Task: estimate the r2SCAN meta-GGA result for Y5Ge3C in P63/mcm.
Answer: Y 4d projected DOS at the Fermi level (states/eV per Y atom) 0.66, Ge 4s projected DOS at the Fermi level (states/eV per Ge atom) 0.007, Ge 4p projected DOS at the Fermi level (states/eV per Ge atom) 0.66 and C 2p projected DOS at the Fermi level (states/eV per C atom) 0.78